Calculated properties

Crystal, Symmetry, System, Theory, Remark, Result
In₇As₂Sb₅, C2/m, -, r²SCAN+SOC, -, "near-Fermi-level density of states (DOS, window half-width ≈ 0.4 eV) 0.489 states/eV per atom"
SrCaAu₄Al₂, C2/m, -, LDA, doubtful: it includes the strain energy of another functional's geometry, ΔH_mix relative to CaAu₂Al (P63/mmc) and SrAu₂Al (P63/mmc) 22.62 meV atom⁻¹
TiSiC₂ (112̄0), P3m1, slab thickness = 9.7 Å, r2SCAN, -, E_surf 1.99 J m⁻²
Cs2MoBr6, Fm-3m, "neutral He interstitial, 36-atom cell, from the pure elements", r2SCAN, -, defect formation enthalpy ΔH_f 0.18 eV
SrAuAg₂, R3m, -, HSE06, -, calculated bandgap 0.00 eV
WMo₂O₈, -, "neutral O vacancy (2-fold site) in a sheet, 33-atom simulation cell, with respect to the elemental phases", PBEsol, -, defect formation enthalpy ΔH_f 4.90 eV
TiCrIr₆, P6̄m2, "Fe-on-Ir substitution (site 2 of 2), 1/18 substitution", PBEsol, -, "near-Fermi-level density of states (DOS, window half-width ≈ 0.4 eV) 0.674 states/eV per atom; degree of spin polarisation around E_F -10.43 %; net spin magnetic moment per cell 0.592 μ_B; maximum local spin moment 1.526 μ_B"
BaMnFeP₂, I4̄m2, "Cl-on-P substitution, 1/10 substitution", MACE-MPA-0 (machine-learned potential), -, substitution energy 1.39 eV
ZrNb₂N₃, R32, -, r²SCAN+SOC, -, "near-Fermi-level density of states (DOS, window half-width ≈ 0.4 eV) 0.331 states/eV per atom"
CoPtNi₃Al₅, P4mm, -, PBEsol, -, "near-Fermi-level density of states (DOS, window half-width ≈ 0.4 eV) 0.466 states/eV per atom"
Na₂PbMnBr₆, R3, "neutral Na vacancy (site 1 of 2), simulation box of 30 atoms", r2SCAN, -, average outward displacement of the defect's nearest neighbors 0.036 angstrom; maximum host-atom displacement 0.338 angstrom
Mg₂CdZnO₄, Cmmm, -, r2SCAN, -, calculated bandgap 1.52 eV
WCr₂ (001), I4/mmm, slab thickness = 17.6 Å, PBEsol, -, mean NN distance 2.517 angstrom; film thickness measured between the outermost atomic centers 16.09 angstrom; shortest nearest-neighbor distance 2.495 angstrom
Hf₄Zr₂CN₅ (010), C2/m, slab thickness = 4.8 Å, PBEsol, -, E_surf 3.16 J m⁻²
In₃AlPAs₃, Pm, "Cd-on-Al substitution, 1/4 substitution", SOGGA, doubtful: it includes the strain energy of another functional's geometry, substitution energy 1.12 eV
Sr4Au2N, I4/mmm, "(001) surface, 15.7 Å film", SevenNet-0 (machine-learned potential), -, E_surf 0.18 J m⁻²
Zr₄PtCu (100), I422, slab thickness = 6.6 Å, r²SCAN+SOC, -, "near-Fermi-level density of states (DOS, window half-width ≈ 0.2 eV) 1.123 states/eV per atom"
LaCo₂Zn₅, -, "thin film exposing the (010) face, ~7 Å thick, indexed on the ordered crystal's axes, outermost Zn replaced by Ga", WC, -, electron work function 4.03 eV
TiRu₂Pt₂Al₃ (110), P4mm, slab thickness = 6.5 Å, PET-OMat-S (machine-learned potential), -, E_surf 1.63 J m⁻²
YZrGe, I4/mmm, "(001) surface, 7.9 Å film", HSE12s, -, electron work function 2.75 eV
TiPdAu (110), I4mm, slab thickness = 9.4 Å, r2SCAN, -, "near-Fermi-level density of states (DOS, window half-width ≈ 0.2 eV) 0.652 states/eV per atom"
Y₂BiO₂, I4/mmm, "Zn-on-Bi substitution, 1/5 substitution", HSE06, -, "near-Fermi-level density of states (DOS, window half-width ≈ 0.4 eV) 0.156 states/eV per atom"
Sr₂Ca₂SbBiO (100), I4mm, slab thickness = 4.8 Å, HSE06, -, electron affinity χ 2.29 eV
YScIrZn (110), F4̄3m, slab thickness = 4.7 Å, r²SCAN+SOC, doubtful: it includes the strain energy of another functional's geometry, E_surf 1.11 J m⁻²
VMo₄ (0001), R3̄m, slab thickness = 13.4 Å, r2SCAN, -, electron work function 3.91 eV
WPd₆In, P4/mmm, "neutral Pd vacancy (next to 2 In, 8 Pd and 2 W), simulation box of 32 atoms", r2SCAN, -, average outward displacement of the defect's nearest neighbors -0.044 angstrom; maximum host-atom displacement 0.104 angstrom
FeCo₁₁Ni₃Cu₃, Cm, near configuration, HSE06, doubtful: it includes the strain energy of another functional's geometry, pair interaction energy E_int (negative values indicate attraction) -0.457 eV
Cu₃SbS₄, P4̄3m, "As-on-S substitution, with 25% arsenic", OFR2, -, "near-Fermi-level density of states (DOS, window half-width ≈ 0.4 eV) 0.436 states/eV per atom"
TaWN₂, P3m1, "Se-on-N substitution (next to 4 W), with 6.25% selenium", r2SCAN, "doubtful: the cells may differ in a second way, such as a distortion that only some of them made, so their differences needn't come from the stated change", a 3.283 angstrom; c 11.09 angstrom; mean dopant–neighbour distance over the 4 closest atoms 2.622 angstrom; change in cell volume per atom 4.607 %
HfAuAl, P63/mmc, -, PET-OMat-S (machine-learned potential), -, second-order elastic constant C44 52.61 GPa; Poisson's ratio (Voigt–Reuss–Hill average) 0.311; isotropic aggregate V_P 3.954 km s⁻¹; transverse acoustic velocity v_T in polycrystalline form 2.071 km s⁻¹; Θ_D (elastic) 262.8 K
orthorhombic silicon diarsenide, -, "two-dimensional crystal, 3-layer stack", TASK, -, VBM depth below vacuum 5.33 eV
Ge₂Si, I4₁/amd, "neutral Si vacancy, Ge-rich environment, 30 atoms per supercell", PET-OMAD-S (machine-learned potential), -, defect formation enthalpy ΔH_f 2.35 eV